DFT results

amorphous SiO2, one He atom, at one cell's bottleneck, in a ring of 9 Si and 9 O atoms, centred 2.24 Å from the nearest atom of the undisturbed glass, closest contact He to O 2.34 Å by r²SCAN on r²SCAN+rVV10 geometries (remark: not checked against measurements; a learned potential made the glass) => permeation barrier (highest point on the lowest-barrier path through the glass, relative to the free gas) 0.24 eV, diffusion energy barrier ΔE_diff (top of the easiest pathway through the glass, with the lowest-energy site as zero) 0.24 eV